## orthorhombic TiSi in No. 65, +1.2% equibiaxial strain in (100)
DFT (PBE) results
density of states within about 0.2 eV of the Fermi level: 0.570 states/eV per atom
energy relative to the unstrained cell: 2.547 meV/atom
mean in-plane stress, positive in tension: 2.244 GPa

## cubic Al<sub>3</sub>HfCo<sub>4</sub> in No. 229
r2SCAN meta-GGA results
formation energy: -0.46 eV/atom

## InAlSb2 in P-4m2, -2.25% biaxial strain in the (001) plane
RPBE+D3 results
lowest optical phonon at the zone centre (negative if imaginary): 43.85 cm⁻¹

## trigonal Sc<sub>2</sub>YN<sub>3</sub> in No. 164
WC results
formation energy: -1.96 eV/atom

## monoclinic Mn<sub>3</sub>CoFe<sub>3</sub> in No. 8, +0.5% equibiaxial strain in (100)
DFT (PBEsol) results
remark: doubtful
lattice constant a: 7.629 Å
lattice constant b: 3.453 Å
lattice constant c: 5.421 Å
density: 9.199 g/cm³
mean distance to the nearest neighbour: 2.403 Å
shortest distance from Mn to its first shell of neighbours: 2.400 Å

## orthorhombic Ti<sub>2</sub>MoHfO<sub>8</sub> in No. 35
DFT (PBEsol) results
volume: 11.1 Å³/atom

## Hf3Zr3Ti2O16 in C2
SevenNet-l3i5 (machine-learned potential) results
bulk modulus: 181 GPa

## Cs2GeCl6 in Fm-3m, -2.25% biaxial strain in the (001) plane, other dimensions held
PET-MAD-S 1.6 (machine-learned potential) results
energy relative to the unstrained cell: 3.064 meV/atom
mean in-plane stress, positive in tension: -0.738 GPa

## orthorhombic erbium lanthanum manganese carbide ErLa2Mn8C6 in Fmmm
DFT (PBE) results
lattice constant a: 5.096 Å
lattice constant b: 9.493 Å
lattice constant c: 16.25 Å

## Ba2TiSnO6 in P4/mmm, +1% biaxial strain in the (001) plane, other dimensions held
DFT-LDA results
remark: doubtful
hole mass (harmonic mean over directions): 1.155 m_e

## CdSn3O4 in P4mm
PBE+D3(BJ) results
hole mass (harmonic mean over directions): 0.871 m_e

## orthorhombic TiHfSr<sub>2</sub>O<sub>6</sub> in No. 25, +1.5% uniaxial strain parallel to [100]
DFT (PBEsol) results
mean electron effective mass: 1.31 m_e